Calculated properties

formula & space group & system & functional & result \\
\hline
tetragonal Y$_5$NiSe$_4$ & I4/m & - & DFT-LDA & density of states within about 0.2 eV of the Fermi energy 0.698 states/eV per atom \\
tetragonal ZnRhSi$_2$ & P4/nmm & +4.5% uniaxial strain along [010], other dimensions held & HSE06 hybrid DFT & density of states within about 0.2 eV of the Fermi energy 0.268 states/eV per atom; strain energy E$_s$ 14.72 meV per atom; uniaxial stress (tension positive) 6.795 GPa \\
orthorhombic ordered Hf$_{0.5}$Ti$_{2.5}$GaO & Amm2 & - & SCAN+rVV10 & density of states within about 0.2 eV of the Fermi energy 0.609 states/eV per atom \\
tetragonal NbRh$_2$Co & P4/mmm & - & DFT-LDA & density of states within about 0.2 eV of the Fermi energy 0.685 states/eV per atom; mean magnitude of the group velocity on the Fermi surface 4.172 10⁵ m/s \\